Rh4NiAg5 (space group P3m1)
functional: DFT (PBEsol)
DOS near EF (about ±0.2 eV): 1.064 states/eV per atom
electron spin polarization in an energy window around EF: -15.09 %
maximum atom-resolved spin moment: 0.711 μB

Mn5Fe (space group Cm), -0.8% (100) biaxial strain
functional: PET-OMat-S (machine-learned potential)
strain energy: 1.729 meV atom⁻¹
average of the two in-plane principal stresses (tension taken as positive): -3.216 GPa

Hg6STe5 (space group P3m1)
functional: PET-MAD-S 1.6 (machine-learned potential)
remark: without LO-TO splitting
highest Γ-point phonon frequency: 234 cm-1

TlSbF6 (space group R-3m), relaxed from C2/m
functional: DFT-LDA
K0: 37 GPa

LiNbCoAl (space group F-43m), -0.8% uniaxial strain parallel to [110]
functional: DFT (PBEsol)
optical transition energy (median): 2.155 eV
strain energy: 0.692 meV atom⁻¹
σ_uniaxial (tensile > 0): -2.067 GPa

CSe2 (space group Pbcn), under 4 GPa
functional: r2SCAN+rVV10
density: 4.168 g/cm³
mean nearest-neighbor separation: 1.688 Å
minimum nearest-neighbour distance for C: 1.688 Å

Y3Ni4Zn2 (space group C2/m)
functional: MACE-MPA-0 (machine-learned potential)
atomic volume: 17.5 Å³/atom

K2HgSiTe4 (space group I-42m)
functional: PET-MAD-S 1.6 (machine-learned potential)
lowest q = 0 optical phonon frequency ν_opt (minus sign if imaginary): 28.10 cm-1

Ga3AlNP3 (space group Pmm2), on the lattice of Ga3AlNAs3
functional: r2SCAN meta-GGA
mean nearest-neighbor separation: 2.278 Å
average of the 4 shortest interatomic distances from the P site: 2.387 Å

Cs2Tl2NiPdSe4 (space group Pmm2)
functional: r2SCAN meta-GGA
formation enthalpy: -0.69 eV per atom

CoPdNi2Si4 (space group Pm), +3% biaxial strain in the (001) plane
functional: r2SCAN meta-GGA
maximum first-shell bond length around silicon: 2.863 Å
strain perpendicular to the (001) plane: -2.588 %

MoPd8 (space group I4/mmm), -0.75% (001) biaxial strain
functional: DFT (PBEsol)
atomic volume: 14.5 Å³/atom

CaMn2As2 (space group P4/nmm)
functional: DFT (PBEsol)
remark: not the ground state
R at 589 nm: 40.23 %
refractive index at 589 nm: 1.810
refractive index at 193 nm: 1.898
extinction coefficient k at 193 nm: 2.374

Ta3WAl12 (space group Immm)
functional: r2SCAN meta-GGA
maximum first-shell bond length around aluminum: 2.861 Å

C2H10N2O5 (space group P2_12_12)
functional: vdW-DF2
remark: doubtful
direction-averaged hole mass mh (harmonic mean): 4.567 m₀

ZrCo5 (space group F-43m), -3.6% uniaxial strain parallel to [111]
functional: OFR2
DOS near EF (about ±0.2 eV): 1.119 states/eV per atom
electron spin polarization in an energy window around EF: -71.46 %
maximum atom-resolved spin moment: 1.692 μB

BaSrAgAs (space group F-43m)
functional: HLE17
onset of the high-absorption region (α ≥ 10/μm): 0.884 eV
R at 589 nm: 28.29 %
refractive index at 589 nm: 2.755
extinction coefficient k at 589 nm: 1.126
refractive index at 193 nm: 1.005
extinction coefficient k at 193 nm: 1.224

VFe8 (space group I4/mmm), -0.75% (001) biaxial strain
functional: DFT (PBEsol)
remark: doubtful
DOS near EF (about ±0.2 eV): 0.705 states/eV per atom
electron spin polarization in an energy window around EF: 19.82 %
maximum atom-resolved spin moment: 2.158 μB
strain energy: 1.204 meV atom⁻¹
average of the two in-plane principal stresses (tension taken as positive): -2.270 GPa

ordered Ge1.5Si1.5N4 (space group R3), -3% uniaxial strain parallel to [0001]
functional: GW (G0W0@r2SCAN)
computed direct band gap: 5.193 eV

Zr2PtNi3Si4 (space group P-4m2)
functional: HISS+SOC
DOS near EF (about ±0.2 eV): 0.254 states/eV per atom

Hf2ZrTiSi4 (space group Pm), -1.5% uniaxial strain parallel to [100]
functional: DFT (PBEsol)
atomic volume: 16.2 Å³/atom

Zr3Si2GeN8 (space group Cm), under 10 GPa
functional: evGW0@r2SCAN
computed electronic band gap: 1.28 eV

Ba2LaBiO6 (space group R-3)
functional: HSE06 hybrid DFT
atomic volume: 16.9 Å³/atom

Y6Au4AlGa (space group Fmmm)
functional: HSE06 hybrid DFT
DOS near EF (about ±0.4 eV): 0.423 states/eV per atom

CdMg2ZnTe4 (space group Pmm2)
functional: r2SCAN meta-GGA
me*: 0.16 m₀

Zr2Pt6B (space group Fm-3m)
functional: DFT (PBEsol)
atomic volume: 15.4 Å³/atom

SrPt2Zn3 (space group C2/m)
functional: DFT (PBEsol)
atomic volume: 19.1 Å³/atom

Al4Co5 (space group I4/mmm), on the lattice of Fe4Co5
functional: r2SCAN meta-GGA
elastic modulus C33: 267.4 GPa
elastic modulus C44: 162.4 GPa
maximum atom-resolved spin moment: 1.601 μB
Voigt-Reuss-Hill Poisson ratio ν_VRH: 0.267
polycrystalline longitudinal elastic wave velocity vl: 7.214 km/s
polycrystalline shear wave velocity: 4.068 km/s

Zr8In4Cd3Ga (space group I4/mmm)
functional: vdW-DF3-opt2
remark: doubtful: it includes the strain energy of another functional's geometry
formation enthalpy: -0.30 eV per atom

Cd2Mn2SSe3 (space group P1), +1.2% uniaxial strain parallel to [001]
functional: CAM-B3LYP
net spin moment: 0.00 μ_B/atom

Ca2CrTaO6 (space group C2/m)
functional: HSE06 hybrid DFT
maximum atom-resolved spin moment: 2.819 μB

SrCaPd2CuGe3 (space group P1), +1% uniaxial strain parallel to [001]
functional: r2SCAN meta-GGA
atomic volume: 20.2 Å³/atom